DFT results

Calculations on the reaction HF(g) → HF(surface, split or whole) on rearranged form of amorphous Al2O3 with F, after adsorbing 1.8 HF per nm² (1.11 nm² cell) with rev-vdW-DF2//r2SCAN+rVV10 (remark: not checked against measurements; a rebuilt layer, which a real surface needn't reach; one patch of a glass that a learned potential made) yield a ΔEr averaged over coverage from 0 to this value of -1.42 eV and a coverage-averaged reaction energy, 0.9 nm⁻² → this coverage of -1.32 eV.
With HSE06//r2SCAN+rVV10, we obtain for the reaction F(g) → F(surface) on initially bare Si(100), with buckled dimers (p(2×2)), after adsorbing 5.1 F per nm² (1.18 nm² cell) (remark: r2SCAN+rVV10 missed its lab check on metals) a ΔEr averaged over coverage from 0 to this value of -5.55 eV.
Calculations on the reaction HF(g) → HF(surface, split or whole) on hydroxylated monoclinic HfO2(-111), with 2.3 terminal OH and 2.3 bridging OH per nm², after adsorbing 1.5 HF per nm² (1.31 nm² cell) with rev-vdW-DF2//r2SCAN+rVV10 (remark: not checked against measurements) yield a ΔEr averaged over coverage from 0 to this value of -1.71 eV and a coverage-averaged reaction energy, 0.8 nm⁻² → this coverage of -1.59 eV.
Calculations on the reaction 1/2 H2(g) → H(surface) on clean Al(110) surface after uptake of 26.7 H atoms/nm² (in-plane supercell area: 0.90 nm2) with rev-vdW-DF2//r2SCAN+rVV10 (remark: r2SCAN+rVV10 missed its lab check; a rebuilt layer, which a real surface needn't reach) yield a ΔEr averaged over coverage from 0 to this value of -0.02 eV and a coverage-averaged reaction energy, 17.8 nm⁻² → this coverage of -0.09 eV.
Calculations on the reaction NH3(g) → N(surface) + 3/2 H2(g) on clean Cu(110) surface after uptake of 8.4 N atoms/nm² (in-plane supercell area: 0.72 nm2) with RPBE//r2SCAN+rVV10 (remark: r2SCAN+rVV10 missed its lab check; a rebuilt layer, which a real surface needn't reach) yield a ΔEr averaged over coverage from 0 to this value of 1.88 eV.
Calculations on the reaction O(g) → O(surface) on 1L MoS2, adsorbed oxygen at an areal density of 11.5 atoms/nm² (in-plane supercell area: 1.40 nm2) with rev-vdW-DF2//r2SCAN+rVV10 (remark: not checked against measurements; a rebuilt layer, which a real surface needn't reach) yield a ΔEr averaged over coverage from 0 to this value of -4.29 eV.
Calculations on the reaction H2O(g) → O(surface) + H2(g) on clean Ru(10-10) surface after uptake of 6.5 O atoms/nm² (in-plane supercell area: 0.92 nm2) with RPBE//r2SCAN+rVV10 (remark: r2SCAN+rVV10 missed its lab check; r2SCAN+rVV10's magnetism here may be an artefact) yield a ΔEr averaged over coverage from 0 to this value of 0.06 eV.
With rev-vdW-DF2//r2SCAN+rVV10, we obtain for the reaction HBr(g) → HBr(surface, split or whole) on surface obtained by adsorbing 5.2 HBr per nm² on the bare (101) face of anatase TiO2 (in-plane supercell area: 1.16 nm2) (remark: not checked against measurements) a ΔEr averaged over coverage from 0 to this value of -1.13 eV and a coverage-averaged reaction energy, 3.4 nm⁻² → this coverage of -1.24 eV.
With RPBE//r2SCAN+rVV10, we obtain for the reaction OH(surface) + HCl(g) → Cl(surface) + H2O(g) on α-cristobalite SiO2(101) with 4.9 single silanols per nm², after replacing 4.9 OH per nm² by Cl (1.63 nm² cell) (remark: not checked against measurements) a ΔEr averaged over coverage from 0 to this value of 0.16 eV and a coverage-averaged reaction energy, 3.7 nm⁻² → this coverage of 0.17 eV.
Calculations on the reaction N(surface) + 3/2 Cl2(g) → 3 Cl(surface) + 1/2 N2(g) on restructured clean β-Si3N4(0001) after N-to-Cl exchange of 1.3 N nm⁻² at 3 Cl per N removed (in-plane supercell area: 1.50 nm2) with HSE06//r2SCAN+rVV10 (remark: not checked against measurements; a rebuilt layer, which a real surface needn't reach; its edge-sharing tetrahedra may be unusually reactive) yield a ΔEr averaged over coverage from 0 to this value of -8.82 eV.
With rev-vdW-DF2//r2SCAN+rVV10, we obtain for the reaction HF(g) → HF(surface, split or whole) on initially bare Si0.5Ge0.5(100), with buckled dimers (p(2×2)), after adsorbing 4.9 HF per nm² (1.23 nm² cell) (remark: r2SCAN+rVV10 missed its lab check on metals; a rebuilt layer, which a real surface needn't reach; one random arrangement of the alloy) a ΔEr averaged over coverage from 0 to this value of -2.06 eV and a coverage-averaged reaction energy, 3.3 nm⁻² → this coverage of -1.53 eV.
Calculations on the reaction H(g) → H(surface) on initially bare (111)-oriented bixbyite In2O3 after a surface uptake of 2.3 × 10¹⁴ H atoms/cm² (in-plane supercell area: 1.78 nm2) with RPBE//r2SCAN+rVV10 (remark: not checked against measurements; electrons probably enter the slab's conduction band, so it's sensitive to the cell and method) yield a ΔEr averaged over coverage from 0 to this value of -2.77 eV.
Calculations on the reaction NH2(surface) + HF(g) → F(surface) + NH3(g) on AlN(10-10), with one NH2 on each top Al and one H on each top N, after replacing 1.1 NH2 per nm² by F (in-plane supercell area: 0.93 nm2) with RPBE//r2SCAN+rVV10 (remark: not checked against measurements) yield a ΔEr averaged over coverage from 0 to this value of -1.55 eV.
Calculations on the reaction NH3(g) → N(surface) + 3/2 H2(g) on bare buckled-dimer Ge(100), p(2×2) cell, following nitrogen adsorption to 6.3 × 10¹⁴ cm⁻² (in-plane supercell area: 1.28 nm2) with RPBE//r2SCAN+rVV10 (remark: r2SCAN+rVV10 missed its lab check on metals; a rebuilt layer, which a real surface needn't reach) yield a ΔEr averaged over coverage from 0 to this value of 1.33 eV.